Computed values

non-crystalline In–Ga–Zn oxide with [In]:[Ga]:[Zn] = 5:1:6, O atom (neighbours Zn at 1.97 Å (which has 5 O), Zn at 1.98 Å (3 O), In at 2.06 Å (5 O), Zn at 2.43 Å (4 O); 2.81 Å from the defect) at interstitial H (charge -1; as H on metal; nearest metals Zn at 1.6 Å, Zn at 1.7 Å, In at 2.7 Å, In at 3.4 Å and Ga at 3.6 Å) by r2SCAN ΔSCF (remark: not checked against measurements; a learned potential made the glass; usually not the lowest form at this charge; includes a lasting rearrangement of the glass; without the cell's charged background, about 0.2 eV higher per unit of positive charge) -> O 1s core-level binding energy shift relative to the O average in the defect-free film -0.51 eV
gas-phase dissociative ionization e⁻ + InMe2(OSiMe3) → InMe(OSiMe3) + CH3⁺ + 2 e⁻ by ωB97M-V//ωB97X-D3(BJ) (remark: not checked against measurements) -> Eth (thermochemical, 0 K) 12.42 eV
individual Rh atom on the (111) surface of Ni by RPBE -> shortest adatom–Ni bond length at the saddle point of the hop with the lowest activation energy 2.33 Å, height above the topmost atom of the clean surface at the saddle point of the lowest-barrier hop 1.84 Å, Bader charge at the saddle point of the lowest-barrier hop -0.13 e, absolute Hirshfeld spin moment of the adatom at the saddle point of the easiest hop 1.23 μB
cubic molybdenum (Mo) [Im-3m], cleavage fracture on (211) planes, interlayer spacing 1.29 Å at the cleavage plane by r²SCAN (remark: not checked against measurements) -> relaxed cleavage energy (sum over both faces, 1×1 cell) 6.28 J m-2, rigid decohesion energy (sum over both surfaces, no relaxation) 6.90 J m-2, peak tensile stress in unrelaxed cleavage 39.5 GPa, separation δ at maximum traction 0.66 Å, unrelaxed work of separation per bond broken 0.66 eV
the gas-phase reaction GeCl3(Me-amd) → GeCl3 + Me-amd, Me-amd: N,N'-dimethylacetamidinato by CCSD(T)//PBE0-D3(BJ) (remark: not checked against measurements; the program warned about an electronic state) -> bond dissociation enthalpy, ΔH_298 349.7 kJ mol⁻¹
near-surface F out-diffusion in C54-TiSi2(111) (Si-terminated), axes a < b < c, the most weakly bound atom of an adsorbed layer of 4.4 F atoms/nm² (3 per cell), with the others left on the surface, from its most stable site 2.15 to 4.3 Å deep to that up to 2.15 Å deep by r2SCAN+rVV10 + harmonic transition-state theory on rescaled rev-vdW-DF2 geometries and vibrations (remark: not checked against measurements; the clean surface is partly reconstructed; a lower route may have been missed) -> log₁₀[k(200 °C)/s⁻¹] 8.8, log₁₀[k(300 °C)/s⁻¹] 9.5, log₁₀[k(400 °C)/s⁻¹] 10.0
non-crystalline In–Ga–Zn oxide with [In]:[Ga]:[Zn] = 2:2:1, O atom (bonded to 1 In, 1 Ga and 2 Zn at 1.87 to 2.25 Å), sample 6, generated by quenching, no defect introduced by HSE06 on r2SCAN geometries (remark: such values missed their lab check; a learned potential made the glass) -> C_Q(¹⁷O) -2.79 MHz
single gas-phase pair of neutral Nb and Tl atoms, lowest-energy electronic solution found, interaction potential in units of the bare nucleus–nucleus Coulomb energy by scalar-relativistic r2SCAN (remark: not checked against measurements) -> screening function φ(0.8 Å) 0.0123, screening function φ(0.9 Å) 0.00843, screening function φ(1 Å) 0.00589
cubic iridium (Ir) [Fm-3m], close-packed step with a triangular microfacet (type B) between (111) terraces, single-layer height, without reconstruction by RPBE on rescaled PBEsol geometries (remark: not checked against measurements; not resolved from the numerical error) -> inverse-square step repulsion constant A (A/w² contribution to the step energy per length at separation w) 434 meV Å
a free-standing (110) film of 5 cation layers cut from rock salt (Fm-3m) GaN, bare by r2SCAN on r2SCAN+rVV10 geometries (remark: not checked against measurements; unsure, as the film's gap is nearly or fully closed in r2SCAN+rVV10; it may have no barrier to the lower form; only metastable) -> surface energy (mean of both faces) 2.16 J m-2, relative energy (bulk P63mc wurtzite taken as zero) 1608.7 meV per cation, unsigned vacuum potential jump ΔV_vac between opposite faces 0.01 eV
SiICH2CHCH2_ad → SiCH2CHCH2_ad + I_ad on δ-Ni2Si (100) (Ni-terminated, axes b < a < c) by harmonic transition-state theory on optB88-vdW//rev-vdW-DF2 (remark: the same calculation in rev-vdW-DF2 missed its lab check on barriers) -> 200 °C forward rate constant, log10(k/s⁻¹) 11.7, 300 °C forward rate constant, log10(k/s⁻¹) 11.9, 400 °C forward rate constant, log10(k/s⁻¹) 11.9, log10 of the site-normalized backward rate constant in s⁻¹ at unit coverages, 300 °C 7.2
SiHCl3 adsorbed on hydroxylated α-Al2O3(0001), with 15.3 bridging OH per nm², coverage 0.73 per nm², intact by RPBE-D3//r2SCAN+rVV10 (remark: not checked against measurements) -> binding energy to the surface (negative if bound) -0.52 eV
zinc blende gallium monoarsenide [F-43m], Y incorporated on the Ga sublattice, charge 0, atom: As with 3 Ga at 2.43 Å and 1 Y at 2.72 Å, 2.7 Å from the defect by PBEsol ΔSCF on r2SCAN geometries (remark: such values missed their lab check; one k-point can split like atoms by about 0.3 eV) -> As 3d binding energy shift with respect to the pristine bulk -0.39 eV
COOH(a) → CO2(a) + H(a) on TiN(100)-N/Ti by optB88-vdW//rev-vdW-DF2 (remark: the same calculation in rev-vdW-DF2 missed its lab check) -> activation energy (Ea) relative to the adsorbed reactant state 1.08 eV
N on O's site in amorphous Ga2O3, at an O site originally bonded to Ga at 1.86 Å, Ga at 1.94 Å, Ga at 2.05 Å, Ga at 2.08 Å by r²SCAN (remark: a learned potential made the glass; not checked against measurements, and a related check on crystals missed; one site in one model) -> (+/-) CTL above the VBM 1.32 eV
polar orthorhombic (Pca21) HfO2, (101) film at -1% biaxial strain, single domain, axis 1 the long one and 3 along the polarization as counted from fluorite by r²SCAN (remark: not checked against measurements) -> C11 415 GPa, C22 418 GPa, C33 415 GPa, C23 139 GPa, C13 122 GPa, C12 165 GPa
NiAl(110)/O/NiAl(110) sandwich (CsCl-type NiAl, 27.6 O atoms per nm²), written bottom/top, parallel close-packed rows by GGA-PBEsol (remark: the same calculation in r2SCAN missed its lab check; an idealized interface; the parted faces rebuild; a lower structure may exist) -> work of separation for the easiest cleavage plane 2.27 J m-2
the gas-phase ion-pair formation e⁻ + EtCHO → C2H5⁺ + HCO⁻ + e⁻, parent molecule: propanal by B2GP-PLYP-D3(BJ)//ωB97X-D3(BJ) (remark: not checked against measurements) -> Eth (thermochemical, 0 K) 11.32 eV
single gas-phase pair of neutral Ge and Nb atoms, lowest electronic state found, positive when Nb carries the partial positive charge by scalar-relativistic r2SCAN -> permanent dipole moment (PDM) at R = 1.3 Å 2.32 D, permanent dipole moment (PDM) at R = 1.4 Å 2.55 D, permanent dipole moment (PDM) at R = 1.5 Å 2.69 D, permanent dipole moment (PDM) at R = 1.6 Å 0.93 D, permanent dipole moment (PDM) at R = 1.8 Å 1.58 D, permanent dipole moment (PDM) at R = 2 Å 2.24 D
C40 VSi2(0001) homojunction at an interfacial O coverage of 2.8 atoms nm⁻², written bottom/top, parallel close-packed rows by PBEsol + Landauer transport (remark: the same calculation in r2SCAN missed its lab check on sharp joins of pure metals; an idealized interface; its magnetic state is unsure) -> area-specific resistance 1.77 fΩ m², electron reflection coefficient R (mean) 43.7 %, ballistic Landauer conductance per unit area 0.2467 ×10¹⁵ S/m²
H:Si0.5Ge0.5(100)-(2×1) with both atoms of every dimer singly H-terminated, O atom (in ClOS; bonded to S, and to Si of the surface) of reacted SOCl2 (split into ClOS (on Si) and Cl (on Ge)), adsorbed at a surface density of 0.82 × 10¹⁴ per cm² by PBEsol ΔSCF on r2SCAN+rVV10 geometries (remark: its lab check passed, but had no case like this; one random arrangement of the alloy; other products may be lower) -> O 1s core-level binding energy (CLBE, from the surface's pre-adsorption vacuum level, aligned to one measured peak) 536.88 eV
amorphous MoO3 with 4.1 OH per nm² (a model of molybdenum's native oxide), tetrakis(dimethylamido)hafnium adsorbed on a full inhibitor layer of acetic acid (bound by AcOH + OH* → C2H3O2* + H2O; 4.1 per nm²), 1.46 nm² cell, gas at 10 Pa by transition-state theory on HSE06-D3(BJ)//r2SCAN+rVV10 (remark: not checked against measurements; a structure isn't fully relaxed; includes a rearrangement of the surface; one patch of a glass that a learned potential made; the reference layer relaxed to a lower form; with estimated vibrations) -> log10 θ_mol,eq (fractional, non-reactive) at 250 °C -1.4
Y,P co-doped antipolar orthorhombic Pbca Hf0.5Zr0.5O2 with 9.38% Y and 9.38% P on the cation sites, cell and ions relaxed to zero stress, single Hf13Zr13Y3P3O64 SQS cell by r2SCAN+rVV10 (remark: not checked against measurements) -> shortest edge length of the pseudo-cubic unit cell 5.042 Å, intermediate pseudo-cubic cell parameter 5.152 Å, long-axis lattice parameter of the pseudocubic cell 5.297 Å
amorphous InZnO_x (In/Zn = 1/1), In atom (bonded to 5 O; to 6 O without the defect; 2.31 Å from the defect) at an O vacancy (charge 0; the missing O was bonded to 1 In and 3 Zn; nearest metals Zn at 1.4 Å, Zn at 1.8 Å, Zn at 1.9 Å, In at 2.3 Å and Zn at 3.0 Å) by r²SCAN (remark: such values missed their lab check, which had only other elements; a learned potential made the glass; the sign means little, as η is near 1) -> indium-115 quadrupolar coupling C_Q 165 MHz, η (EFG) 0.94